At the rev-vdW-DF2 level, solid C12H27S3Sb (SMILES CC(C)(C)[S][Sb]([S]C(C)(C)C)[S]C(C)(C)C) (molecular crystal, space group P63, 2 formula units per primitive cell, an ordered model of a disordered crystal) (remark: this method missed its lab check on differences between like compounds; melting and decomposition are ignored; this functional's sublimation energies depend on the pseudopotentials) shows a log10(p_vap/Pa) at 25 °C of -4.5, a log10(p_vap/Pa) at 100 °C of 0.0, a log10(p_vap/Pa) at 150 °C of 2.0, a log10(p_vap/Pa) at 200 °C of 3.7 and a T_sub(P_vap = 1 Torr) of 426 K.
According to PBE0-D4//rev-vdW-DF2, solid Mg(C9H15BN)2 (C9H15BN has SMILES CC1=CB(N(C)C)C=C(C)[CH-]1) (P21/c molecular crystal with 2 formula units in the primitive unit cell) (remark: the same calculation in rev-vdW-DF2 missed its lab check on differences between like compounds; melting and decomposition are ignored; this method overstates metal-organics' vapor pressures, on average over tenfold; a very soft mode may overstate the entropy and pressure) has a log10(p_vap/Pa) at 25 °C of 0.2, a log10(p_vap/Pa) at 100 °C of 3.8, a log10(p_vap/Pa) at 150 °C of 5.5, a log10(p_vap/Pa) at 200 °C of 6.8 and a T_sub(P_vap = 1 Torr) of 334 K.
At the r²SCAN+rVV10//rev-vdW-DF2 level, solid Sn(S2CNEt2)4 (molecular crystal, space group C2/c, 2 formula units per primitive cell) (remark: the same calculation in rev-vdW-DF2 missed its lab check on differences between like compounds; melting and decomposition are ignored) shows a log10(p_vap/Pa) at 25 °C of -22.4, a log10(p_vap/Pa) at 325 °C of -0.1, a log10(p_vap/Pa) at 375 °C of 1.6, a log10(p_vap/Pa) at 425 °C of 3.0 and a T_sub(P_vap = 1 Torr) of 666 K.
At the rev-vdW-DF2 level, solid Cr(C5H7O3)3 (C5H7O3 has SMILES COC(=O)C=C(C)[O-]) (molecular crystal, space group P-1, 2 formula units per primitive cell, hypothetical packing copied from the Al analogue) (remark: this method missed its lab check on differences between like compounds; melting and decomposition are ignored; this method overstates metal-organics' vapor pressures, on average over tenfold; a very soft mode may overstate the entropy and pressure; this functional's sublimation energies depend on the pseudopotentials) shows a log10(p_vap/Pa) at 25 °C of -3.8, a log10(p_vap/Pa) at 75 °C of -0.3, a log10(p_vap/Pa) at 125 °C of 2.3, a log10(p_vap/Pa) at 175 °C of 4.3 and a T_sub(P_vap = 1 Torr) of 395 K.